Calculated properties

r2SCAN predicts that Ni at an Al site of the [-111] Σ7 (321) symmetric tilt grain boundary in RuAl with the CsCl structure (substituting for Al 1.5 Å from the boundary plane, one solute atom per 1.00 nm²) (remark: not checked against measurements) has a ΔE_seg from a substitutional site in bulk RuAl (negative = attractive) of -0.27 eV.